Computed values

PtNi (R-3m) was studied in BLYP, where its computed VBM–CBM gap equals 0.0 eV. Experiment gives Pt0.5Ni0.5 (alloy, disordered fcc, Fm-3m) a band gap of 0 eV (a metal, no gap).
In2Al3BN6 (Cm, #8) was studied in SevenNet-0 (machine-learned potential) (remark: without LO-TO splitting), where its highest-frequency Γ mode without LO–TO splitting equals 854 1/cm.
Within rigid-ion Morse (force field), MgZn2O3 (P3m1) is found to have a VRH shear modulus G of 35.09 GPa, a Hill Young's modulus EH of 97.18 GPa, an elastic constant C11 of 210.3 GPa, an elastic constant C12 of 114.5 GPa, an elastic constant C13 of 97.05 GPa and an elastic constant C33 of 227.4 GPa.
A nanosheet of WSSe (+3% in-plane biaxial strain) was studied in WC (remark: doubtful), where its CBM depth below vacuum equals 3.8 eV.
SiGe5N8 (Pm) (-0.75% biaxial strain in the (001) plane) was studied in PET-MAD-S 1.6+D3(BJ) (machine-learned potential), where its mean atomic volume equals 12 A^3/atom.
Cd4HfSnO8 (P2/m, #10) was studied in r2SCAN, where its mean atomic volume equals 13 A^3/atom.
Within PBEsol, Fe7NiB4 (Amm2) is found to have a net magnetic moment μ of 1.1 μ_B/atom.
MgZnSi2O6 (R3, #146) was studied in r2SCAN, where its effective mass of electrons equals 0.40 m_0.